unimolecular rate theory on ωB97M-V//PBE0-D3(BJ) gives gaseous CH3CH2CH2CH3 (10 Pa in 100 Pa of N2) (remark: this method missed its lab check on main-group rates; faster routes may be missing) a log10 of an upper bound on the total one-step unimolecular decomposition rate in s⁻¹ (100 °C) of -30.5, a log10 of an upper bound on the total one-step unimolecular decomposition rate in s⁻¹ (200 °C) of -19.7, a log10 of an upper bound on the total one-step unimolecular decomposition rate in s⁻¹ (300 °C) of -12.6, a log10 of an upper bound on the total one-step unimolecular decomposition rate in s⁻¹ (400 °C) of -7.7 and a temperature at which an upper bound on the total one-step unimolecular decomposition rate reaches 0.01 s⁻¹ of 575 °C.
unimolecular rate theory on CCSD(T)//PBE0-D3(BJ) predicts that gaseous AlBr (10 Pa in 100 Pa of N2) (remark: the same calculation in ωB97M-V missed its lab check on main-group rates) has a log10 of an upper bound on the total one-step unimolecular decomposition rate in s⁻¹ (100 °C) of -53.1, a log10 of an upper bound on the total one-step unimolecular decomposition rate in s⁻¹ (200 °C) of -40.4, a log10 of an upper bound on the total one-step unimolecular decomposition rate in s⁻¹ (300 °C) of -32.2 and a log10 of an upper bound on the total one-step unimolecular decomposition rate in s⁻¹ (400 °C) of -26.4.
unimolecular rate theory on ωB97M-V//PBE0-D3(BJ) gives gaseous NbBr5 (10 Pa in 100 Pa of N2) (remark: this method missed its lab check on main-group rates; unsure, as CCSD(T) disagrees) a log10 of an upper bound on the total one-step unimolecular decomposition rate in s⁻¹ (100 °C) of -8.2, a log10 of an upper bound on the total one-step unimolecular decomposition rate in s⁻¹ (200 °C) of -3.3, a log10 of an upper bound on the total one-step unimolecular decomposition rate in s⁻¹ (300 °C) of -0.4, a log10 of an upper bound on the total one-step unimolecular decomposition rate in s⁻¹ (400 °C) of 1.4 and a temperature at which an upper bound on the total one-step unimolecular decomposition rate reaches 0.01 s⁻¹ of 240 °C.
unimolecular rate theory on CCSD(T)//PBE0-D3(BJ) predicts that gaseous WO2F2 (10 Pa in 100 Pa of N2) (remark: the same calculation in ωB97M-V missed its lab check on main-group rates) has a log10 of an upper bound on the total one-step unimolecular decomposition rate in s⁻¹ (100 °C) of -63.2, a log10 of an upper bound on the total one-step unimolecular decomposition rate in s⁻¹ (200 °C) of -46.4, a log10 of an upper bound on the total one-step unimolecular decomposition rate in s⁻¹ (300 °C) of -35.6 and a log10 of an upper bound on the total one-step unimolecular decomposition rate in s⁻¹ (400 °C) of -28.1.
unimolecular rate theory on ωB97M(2)//PBE0-D3(BJ) gives gaseous RhCl(CO)2 (10 Pa in 100 Pa of N2) (remark: the same calculation in ωB97M-V missed its lab check on main-group rates; faster routes may be missing) a log10 of an upper bound on the total one-step unimolecular decomposition rate in s⁻¹ (100 °C) of -11.2, a log10 of an upper bound on the total one-step unimolecular decomposition rate in s⁻¹ (200 °C) of -4.9, a log10 of an upper bound on the total one-step unimolecular decomposition rate in s⁻¹ (300 °C) of -0.8, a log10 of an upper bound on the total one-step unimolecular decomposition rate in s⁻¹ (400 °C) of 2.1 and a temperature at which an upper bound on the total one-step unimolecular decomposition rate reaches 0.01 s⁻¹ of 265 °C.
unimolecular rate theory on r²SCAN-D4//PBE0-D3(BJ) gives gaseous IrF6 (10 Pa in 100 Pa of N2) (remark: the same calculation in ωB97M-V missed its lab check on main-group rates) a log10 of an upper bound on the total one-step unimolecular decomposition rate in s⁻¹ (100 °C) of -31.7, a log10 of an upper bound on the total one-step unimolecular decomposition rate in s⁻¹ (200 °C) of -21.1, a log10 of an upper bound on the total one-step unimolecular decomposition rate in s⁻¹ (300 °C) of -14.2, a log10 of an upper bound on the total one-step unimolecular decomposition rate in s⁻¹ (400 °C) of -9.4 and a temperature at which an upper bound on the total one-step unimolecular decomposition rate reaches 0.01 s⁻¹ of 680 °C.
unimolecular rate theory on ωB97M-V//PBE0-D3(BJ) predicts that gaseous CH3C(CH2)NC(CH3)NC(CH3)CH3 (10 Pa in 100 Pa of N2) (remark: this method missed its lab check on main-group rates; faster routes may be missing) has a log10 of an upper bound on the total one-step unimolecular decomposition rate in s⁻¹ (100 °C) of -26.7, a log10 of an upper bound on the total one-step unimolecular decomposition rate in s⁻¹ (200 °C) of -16.8, a log10 of an upper bound on the total one-step unimolecular decomposition rate in s⁻¹ (300 °C) of -10.3, a log10 of an upper bound on the total one-step unimolecular decomposition rate in s⁻¹ (400 °C) of -5.7 and a temperature at which an upper bound on the total one-step unimolecular decomposition rate reaches 0.01 s⁻¹ of 515 °C.
unimolecular rate theory on r²SCAN-D4//PBE0-D3(BJ) predicts that gaseous MoO2Br2 (10 Pa in 100 Pa of N2) (remark: the same calculation in ωB97M-V missed its lab check on main-group rates) has a log10 of an upper bound on the total one-step unimolecular decomposition rate in s⁻¹ (100 °C) of -34.6, a log10 of an upper bound on the total one-step unimolecular decomposition rate in s⁻¹ (200 °C) of -24.1, a log10 of an upper bound on the total one-step unimolecular decomposition rate in s⁻¹ (300 °C) of -17.5 and a log10 of an upper bound on the total one-step unimolecular decomposition rate in s⁻¹ (400 °C) of -12.9.
unimolecular rate theory on ωB97M-V//PBE0-D3(BJ) gives gaseous Pt(CH3)2(cod) (10 Pa in 100 Pa of N2, cod: 1,5-cyclooctadiene) (remark: this method missed its lab check on main-group rates; faster routes may be missing) a log10 of an upper bound on the total one-step unimolecular decomposition rate in s⁻¹ (100 °C) of -12.1, a log10 of an upper bound on the total one-step unimolecular decomposition rate in s⁻¹ (200 °C) of -5.3, a log10 of an upper bound on the total one-step unimolecular decomposition rate in s⁻¹ (300 °C) of -0.9, a log10 of an upper bound on the total one-step unimolecular decomposition rate in s⁻¹ (400 °C) of 2.2 and a temperature at which an upper bound on the total one-step unimolecular decomposition rate reaches 0.01 s⁻¹ of 270 °C.
unimolecular rate theory on CCSD(T)//PBE0-D3(BJ) gives gaseous Ru(MeCp)2 (10 Pa in 100 Pa of N2) (remark: the same calculation in ωB97M-V missed its lab check on main-group rates) a log10 of an upper bound on the total one-step unimolecular decomposition rate in s⁻¹ (100 °C) of -37.3, a log10 of an upper bound on the total one-step unimolecular decomposition rate in s⁻¹ (200 °C) of -25.8, a log10 of an upper bound on the total one-step unimolecular decomposition rate in s⁻¹ (300 °C) of -18.3, a log10 of an upper bound on the total one-step unimolecular decomposition rate in s⁻¹ (400 °C) of -13.1 and a temperature at which an upper bound on the total one-step unimolecular decomposition rate reaches 0.01 s⁻¹ of 785 °C.
unimolecular rate theory on CCSD(T)//PBE0-D3(BJ) predicts that gaseous TaF5 (10 Pa in 100 Pa of N2) (remark: the same calculation in ωB97M-V missed its lab check on main-group rates; faster routes may be missing) has a log10 of an upper bound on the total one-step unimolecular decomposition rate in s⁻¹ (100 °C) of -66.4, a log10 of an upper bound on the total one-step unimolecular decomposition rate in s⁻¹ (200 °C) of -46.9, a log10 of an upper bound on the total one-step unimolecular decomposition rate in s⁻¹ (300 °C) of -35.4 and a log10 of an upper bound on the total one-step unimolecular decomposition rate in s⁻¹ (400 °C) of -27.5.
unimolecular rate theory on PBE0-D3(BJ) predicts that gaseous CH3C(CH3)NCCH (10 Pa in 100 Pa of N2) (remark: the same calculation in ωB97M-V missed its lab check on main-group rates; faster routes may be missing) has a log10 of an upper bound on the total one-step unimolecular decomposition rate in s⁻¹ (100 °C) of -31.7, a log10 of an upper bound on the total one-step unimolecular decomposition rate in s⁻¹ (200 °C) of -21.5, a log10 of an upper bound on the total one-step unimolecular decomposition rate in s⁻¹ (300 °C) of -14.8, a log10 of an upper bound on the total one-step unimolecular decomposition rate in s⁻¹ (400 °C) of -10.0 and a temperature at which an upper bound on the total one-step unimolecular decomposition rate reaches 0.01 s⁻¹ of 670 °C.